Q: What does r2SCAN+rVV10 give for HfO8Ti2Zr (space group Pm)?
A: The computed E_g (direct) is 3.214 eV.

Q: What does WC give for GeO5Pb3 (space group I4/mcm)?
A: The computed E_g (direct) is 1.758 eV.

Q: What does DFT (LDA) give for SrPbTiSnO6 (space group Pmm2)?
A: The computed E_g (direct) is 2.826 eV.

Task: estimate the r2SCAN+SOC result for MgSnSiO5 (space group Amm2) (+1.6% uniaxial strain along [001]).
Answer: computed E_g (direct) 3.245 eV

Q: What does DFT (PBEsol) give for CuInO8W2 (space group P2) (+2% uniaxial strain along [001], other dimensions held)?
A: The computed E_g (direct) is 0.624 eV.

Q: What does HSE06@PBE give for Ba3Nb2O9Sr (space group P-3m1)?
A: The computed E_g (direct) is 4.973 eV.

Q: What does DFT (LDA) give for t-Te (remark: doubtful: the gap is so narrow that the bands may be crossed or inverted)?
A: The computed E_g (direct) is 0.146 eV.
When it is measured, the band gap is 0.33 eV (0 K).

Q: What does HSE06@PBE give for Pb2GaNbO6 (space group P4/mmm) (+1% biaxial strain in the (100) plane)?
A: The computed E_g (direct) is 2.812 eV.

Task: estimate the PBE0@PBE result for GeSiO4 (space group C2).
Answer: computed E_g (direct) 7.093 eV

Q: What does HSE06@PBE give for Cs4PbSe6Sn (space group Cm) (+3% biaxial strain in the (001) plane)?
A: The computed E_g (direct) is 1.940 eV.

Q: What does DFT (r2SCAN) give for O6Pb2TiZr (space group Amm2) (-1.5% biaxial strain in the (001) plane)?
A: The computed E_g (direct) is 2.698 eV.

Task: estimate the hybrid DFT (HSE06) result for K2NbO6Ta (space group P4/mmm).
Answer: computed E_g (direct) 3.232 eV

Task: estimate the PBE+D3(BJ) result for W3MoSe4Te4 (space group Pmm2) (-1% uniaxial strain along [001]).
Answer: computed E_g (direct) 0.861 eV

Task: estimate the MS2 result for Al3PAs2 (space group P3m1) (on the lattice of Ga3PAs2).
Answer: computed E_g (direct) 2.880 eV

Task: estimate the hybrid DFT (HSE06) result for AuLi3O (space group Pm-3m).
Answer: computed E_g (direct) 1.013 eV

Task: estimate the DFT (PBE) result for Mg4SeTe3 (space group Cm) (+3% biaxial strain in the (001) plane).
Answer: computed E_g (direct) 1.834 eV